First-principles data

Calculations on Fe_5 on bare Si(100)-p(2×2) with tilted (buckled) dimers (lowest-lying isomer found, unreacted with the support) with PBEsol (remark: the same calculation in r2SCAN+rVV10 missed its lab check; an atom lies within the surface; includes the cost of raising sunken adatoms to the surface; the intact adatom is only metastable; rests on an intact structure that is metastable against reacting with the surface; the flat form isn't level) yield an energy released per atom when isolated adatoms aggregate into the cluster (positive if exothermic) of 0.03 eV. With transition-state theory with Eckart tunneling on r2SCAN-D4//ωB97X-D3(BJ), we obtain for the gas-phase ligand exchange VCl4 + SiH3N(CH3)2 → V(N(CH3)2)Cl3 + SiH3Cl (remark: not checked against measurements) a log10(k∞/cm³ molecule⁻¹ s⁻¹) at 100 °C of -19.7, a log10(k∞/cm³ molecule⁻¹ s⁻¹) at 200 °C of -18.9, a log10(k∞/cm³ molecule⁻¹ s⁻¹) at 300 °C of -18.3 and a log10(k∞/cm³ molecule⁻¹ s⁻¹) at 400 °C of -17.8. With TASK, we obtain for interstitial C near the interface of Al2O3 on 4H-SiC(0001) (0.7 Å into the amorphous Al2O3 from interface 1, the Si face, (0001), of 4H-SiC against Al2O3, bonded to 1 C + 3 Si at charge +2, bonded to 4 Si at charge -2) (remark: one site in one model; shallow levels aren't counted; includes a wider rearrangement of the stack; the defect moves or rebonds away from this site; its depth differs with its charge) a stable charge state at the VBM of 4H-SiC of 2 e and a stable charge state at the CBM of 4H-SiC of -2 e. With PBEsol, we obtain for the band of the Hf-Cl stretch of Cl bonded to Hf (one mode per cell) at the reacting site after the step O-H* + (O)2HfCl2* → (O)3HfCl* + HCl (earlier: HfCl4 binds at O-H and loses Cl as HCl, then the grafted group loses Cl as HCl to another O-H; one surface proton had also moved) on hydroxylated monoclinic HfO2(001), with 7.6 bridging OH per nm² (1.1 nm² cell) (remark: the product may have lower forms) a mean internuclear distance r of the bonds taking part in the stretch of 2.353 Å. Calculations on an In atom (bonded to 6 O; 3.64 Å from the defect) at an O vacancy (charge +2; the missing O was bonded to 1 In, 1 Ga and 1 Zn; nearest metals Ga at 1.8 Å, Zn at 2.1 Å, In at 2.4 Å, Zn at 3.3 Å and In at 3.4 Å) in a-InGaZnO (In:Ga:Zn = 5:1:3) with LAK on r2SCAN geometries (remark: such values missed their lab check, which had only other elements; a learned potential made the glass) yield an indium-115 quadrupolar coupling C_Q of -201 MHz. With HSE06, we obtain for a pair made of an Y-for-Zr substitution and a F-for-O substitution in monoclinic ZrO2 (No. 14) (charge -1, spin 1/2, on the O site with 3 Zr at a mean 2.09 Å, about C1 symmetry, nucleus: Zr with 7 O at 2.05 to 2.30 Å, 3.31 Å from the atom with the most spin) (remark: not checked against measurements) a ⁹¹Zr quadrupole coupling constant CQ of -21.6 MHz and an asymmetry of the EFG tensor of 0.34. With G0W0 from r2SCAN + r2SCAN+rVV10 relaxation energies, we obtain for interstitial Pt in wurtzite CdSe (P63mc) (remark: a lower state may be missing; spin-orbit coupling matters here, and is left out; less sure for a partly filled d or f shell; not converged with the cell's size; not checked against measurements) a (+/0) thermodynamic transition level above the valence band edge of 0.71 eV. With r2SCAN, we obtain for a pair made of the H interstitial and a N-for-O substitution in rutile GeO2 (No. 136) (charge +1, Cs symmetry, atom: the defect's N, with 3 Ge as neighbours) a highest single-atom vibrational wavenumber with all other atoms frozen of 751 cm^-1, an Einstein wavenumber along the intermediate principal axis (all other atoms fixed) of 685 cm^-1 and a lowest vibrational wavenumber from the single-atom partial Hessian (all other atoms frozen) of 438 cm^-1.